DFT results

Crystal  System  Method  Shortest bond from adsorbate O to surface Y [Å]  Largest change in O-O bond length on adsorption [Å]
O₂ over fluorinated c-Y₂O₃(111) (bixbyite, 3.1 F_br per nm²)  not dissociated, surface concentration 0.52E14 cm-2  r2SCAN+rVV10  2.88  0.004